[DFT-r2SCAN] ScSiSe3, Tl substituting for Si in a sheet, 1 in 8: net spin magnetisation per cell = 1 Bohr magnetons, largest local spin magnetic moment μ_spin = 0.156 Bohr magnetons
[LDA+U] As2 Ge1 Te4 [R-3m], Fe replacing Ge (FeGe), 25% Fe doping: net spin magnetisation per cell = 4 Bohr magnetons, largest local spin magnetic moment μ_spin = 3.393 Bohr magnetons
[r²SCAN+rVV10] powellite (calcium molybdenum oxide), Pt replacing Mo (PtMo), 1 in every 4 substituted: net spin magnetisation per cell = 2 Bohr magnetons, largest local spin magnetic moment μ_spin = 0.616 Bohr magnetons
[TM] ilmenite NiTiO3 [R-3], W substituting for Ti, 1 in 8 (remark: not the ground state; doubtful): net spin magnetisation per cell = 14 Bohr magnetons, largest local spin magnetic moment μ_spin = 1.579 Bohr magnetons
[r²SCAN+rVV10] Ba3Fe3Si2TaO14 [P321], neutral Si interstitial, 46-atom cell (remark: not the ground state): net spin magnetisation per cell = 26 Bohr magnetons, largest local spin magnetic moment μ_spin = 3.642 Bohr magnetons
[N12] Ba3 Ni1 O4 [R-3c], Lu replacing Ba (LuBa), 1 in every 12 substituted: net spin magnetisation per cell = 7 Bohr magnetons, largest local spin magnetic moment μ_spin = 1.183 Bohr magnetons
[DFT-r2SCAN] Ag2 Si1 Te4 Zn1 [I-4], Sb replacing Si (SbSi), 12.5% Sb doping: net spin magnetisation per cell = 1 Bohr magnetons, largest local spin magnetic moment μ_spin = 0.116 Bohr magnetons
[DFT-PBEsol] Ag2 Se4 W1, Nb replacing W (NbW) in a sheet, 1 in every 4 substituted (remark: doubtful): net spin magnetisation per cell = 0.500 Bohr magnetons, largest local spin magnetic moment μ_spin = 0.049 Bohr magnetons
[PBEsol+U] La2PbTiO6 [R3], Bi substituting for Pb, 1 in 4: net spin magnetisation per cell = 1 Bohr magnetons, largest local spin magnetic moment μ_spin = 0.486 Bohr magnetons
[DFT-PBEsol] Bi3 In1 Se6 [Cm], Ge replacing Bi (GeBi) (site 1 of 3), 1 in every 9 substituted (remark: doubtful: the moment doesn't fit the electron count, so bands are partly filled on this k-mesh): net spin magnetisation per cell = 0.556 Bohr magnetons, largest local spin magnetic moment μ_spin = 0.097 Bohr magnetons
[DFT (LDA)] Al3 In2 P1 Sb4 [Imm2], Sn replacing Sb (SnSb) (site 2 of 4), 1 in every 20 substituted (remark: doubtful): net spin magnetisation per cell = 0.000 Bohr magnetons, largest local spin magnetic moment μ_spin = 0.000 Bohr magnetons
[r²SCAN+rVV10] lithium hypomanganate [Pmn21], F replacing O (FO) (site 1 of 3), 6.25% F doping: net spin magnetisation per cell = 9 Bohr magnetons, largest local spin magnetic moment μ_spin = 2.421 Bohr magnetons